WC run on Al1 Ga4 P1 Sb4 (R3m) finished: density of states within about 0.2 eV of the Fermi level = 0.039 states/eV per atom
DFT (PBEsol) run on Sc2In2O (R-3m) finished: density of states within about 0.2 eV of the Fermi level = 0.425 states/eV per atom, shear modulus (Hill average) = 43.26 GPa, Young's modulus (Hill average) = 111.9 GPa, elastic constant C11 = 165.9 GPa, elastic constant C12 = 42.93 GPa, elastic constant C13 = 51.24 GPa